DFT results

## Cu (111), bare, reaction Co(CO)3(NO) → Co(CO)2(NO)* + CO*, 0.88 nm² cell
optB88-vdW//r2SCAN+rVV10 results
remark: not checked against measurements
reaction energy (from the separated reactants to the adsorbed products): -1.18 eV

## the reaction Mo(N(CH3)2)* → Mo(CH3NCH2)* + H* on Si-terminated tetragonal MoSi2(112)
optB88-vdW//rev-vdW-DF2 results
remark: this method puts whole depositions too far uphill
reaction energy (each species adsorbed separately): -0.18 eV

## reaction IrCp(CO)2* + H* → Ir(CO)2* + CpH* on Ir(111)
r2SCAN+rVV10//rev-vdW-DF2 results
remark: this method puts whole depositions too far uphill
reaction energy (each species adsorbed separately): 0.22 eV

## a-SiO$_2$ with an OH site density of 4.1 sites/nm², reaction C3H9OSi* + H* → C3H10OSi at a full inhibitor layer of hexamethyldisilazane (bound by SiMe3(NHSiMe3) + H* → SiC3H9* + SiC3H11N; 2.8 per nm²), 1.45 nm² cell
rev-vdW-DF2//r2SCAN+rVV10 results
remark: r2SCAN+rVV10 missed its lab check on layers' densities and losses; one patch of a glass that a learned potential made; the slab has a lower form
reaction energy (to the adsorbed products): 1.33 eV
reaction energy (to the separated products): 1.95 eV
desorption energy of the gaseous product: 0.62 eV

## elementary step CH$_2$CCCHCHC* + O* → CHCCCHCHC* + OH* on Rh(211)
optB88-vdW//rev-vdW-DF2 results
remark: not checked against measurements
reaction energy (each species adsorbed separately): -0.18 eV

## bare Ru(0001) facet, reaction AlMe2* → AlMe* + Me* (further dissociation; following AlMe3 → AlMe2* + Me*; the grafted Al is bonded to three Ru of the surface), 1.01 nm² cell
RPBE//r2SCAN+rVV10 results
remark: not checked against measurements; a ligand had already left the adsorbed group, unlike in the equation; other bonds change too; the starting fragment isn't quite the equation's; the surface rearranged as it relaxed
reaction energy: 1.05 eV

## bare AlN(10-10), etch step *NH2 + *NH → *N + NH3(g) (NH3 forming from NH2 and a neighbouring NH; once the site has reacted with 3 HCl), 0.93 nm² cell
ωB97M-V//r2SCAN+rVV10 results
remark: not checked against measurements; other bonds change too; the initial surface may have a lower form
reaction energy (to the separated products, at the best site found): 3.50 eV

## Si(100)-(2×1) passivated with one H per dimer atom (two per dimer), etch step (*Si)2(*SiH)SiF + F(g) → (*Si)2SiF2 + *SiH• (F• breaking the Si-Si dimer bond), 1.18 nm² cell
rev-vdW-DF2//r2SCAN+rVV10 results
remark: not checked against measurements
reaction energy (from the separated reactants to the product): -4.12 eV